Simulation summary

Compound & Theory & Distance from the silicon atom to its nearest tantalum neighbor [angstrom] \\
\hline
N-terminated ε-TaN(10$\bar{1}$1) with one Ta atom 3.3 Å below the surface replaced by Si & rev-vdW-DF2 & 2.52 \\